Calculated properties

A surface Ru atom (bonded to 9 Ru, and to F of the adsorbate; 1.2 Å below the adsorbate-free surface's top heavy atom) beside intact adsorbed HF on Ru(0001)-(2×2) with 0.25 ML of O in hcp sites (surface coverage 0.99 nm⁻²) was studied in r2SCAN ΔSCF on r2SCAN+rVV10 geometries (remark: its lab check passed, but had no case like this), where its core-level Ru 3d5/2 binding energy (from the Fermi level, calibrated to one measured line) equals 279.60 eV, its core-level Ru 3d5/2 binding-energy shift (relative to the substrate's own line) equals -0.40 eV, its initial-state part of the Ru 3d5/2 shift (relative to the substrate's own line) equals -0.35 eV and its final-state (screening) part of the Ru 3d5/2 shift (relative to the substrate's own line) equals -0.05 eV.
A surface Ru atom (bonded to 6 Al and 4 Ru, and to Cl and In of the adsorbate; 0.1 Å above the adsorbate-free surface's top heavy atom) beside reacted InCl3 (split into ClIn (on Ru) and 2 × Cl (on Al and Ru)) on bare RuAl (110) substrate (surface coverage 1.00 nm⁻²) was studied in r2SCAN ΔSCF on r2SCAN+rVV10 geometries (remark: its lab check passed, but had no case like this; its calibration, in a metal, may not carry over; other products may be lower), where its core-level Ru 3d5/2 binding energy (from the Fermi level, calibrated to one measured line) equals 278.79 eV.